Simulation summary

Formula & Space group & Case & Functional & Remark & S (600 K, doping 1e+18 cm⁻³) [uV/K] & S (600 K, doping 1e+19 cm⁻³) [uV/K] & S (600 K, doping 1e+20 cm⁻³) [uV/K] & S (600 K, doping 1e+21 cm⁻³) [uV/K] \\
\hline
Ag$_{2}$CdGeTe$_{4}$ & No. 82 & hole-type charge carriers & HSE06 + spin-orbit coupling & - & 536 & 345 & 169 & 59 \\
Ca$_{2}$RuH$_{6}$ & No. 225 & conduction electrons & r2SCAN + spin-orbit coupling & - & -634 & -436 & -243 & -87 \\
ZnAlAsS & No. 160 & hole-type charge carriers & r2SCAN + spin-orbit coupling & - & 560 & 366 & 198 & 81 \\
Ag$_{3}$Sn$_{2}$Ge$_{3}$P$_{6}$ & No. 217 & hole-type charge carriers & HSE06 + spin-orbit coupling & - & 26 & 421 & 262 & 57 \\
YAlC & No. 63 & conduction electrons & r2SCAN + spin-orbit coupling & The undoped crystal's own electrons and holes change the coefficient by 10 μV/K or more up to 10²¹ per cm³ at 300 K, up to 10²¹ at 600 K and up to 10²¹ at 900 K, and the second set's often at heavier doping and lower temperature too. Those values hang on the overlap, and on giving electrons and holes the same relaxation time. r2SCAN can close a real gap. HSE06 gives these bands no gap & -15 & -15 & -15 & -11 \\
Ga2MoO6 & P42/mnm & electrons & r2SCAN + spin-orbit coupling & The undoped crystal's own electrons and holes change the coefficient by 10 μV/K or more up to 10¹⁸ per cm³ at 900 K, and the second set's often at heavier doping and lower temperature too. Those values hang on the gap, and on giving electrons and holes the same relaxation time. r2SCAN usually makes a gap too narrow. HSE06 gives these bands a gap of 2.00 eV & -566 & -369 & -184 & -61 \\
BaSi2 & P4332 & holes & HSE06 + spin-orbit coupling & - & 240 & 320 & 182 & 40 \\
BaLaAgS$_{3}$ & No. 63 & hole-type charge carriers & HSE06 + spin-orbit coupling & - & 682 & 485 & 293 & 125 \\